DFT results

AM05 gives tetragonal tungstia (space group P4/nmm) a relative total energy (P21/c phase taken as zero) of 3.64 meV atom⁻¹.
SCAN gives 1T-platinum(IV) selenide (space group P-3m1) (remark: doubtful: it includes the strain energy of another functional's geometry) a relative total energy (P21/c phase taken as zero) of -152.4 meV atom⁻¹.
r²SCAN gives Cl (elemental chlorine) (space group Cmce) (remark: doubtful: it includes the strain energy of another functional's geometry) a relative total energy (P21/c phase taken as zero) of -7.72 meV atom⁻¹.
MACE-MPA-0 (machine-learned potential) gives SnSe2 (stannic selenide) (space group P63/mmc) (remark: doubtful: it includes the strain energy of another functional's geometry) a relative total energy (P21/c phase taken as zero) of 172.9 meV atom⁻¹.
rev-vdW-DF2 predicts that C6N4 (space group Pm-3m) has a relative total energy (P21/c phase taken as zero) of -311.6 meV atom⁻¹.
TPSS predicts that AuS (gold monosulfide) (space group P63/mmc) (remark: doubtful: it includes the strain energy of another functional's geometry) has a relative total energy (P21/c phase taken as zero) of 308.2 meV atom⁻¹.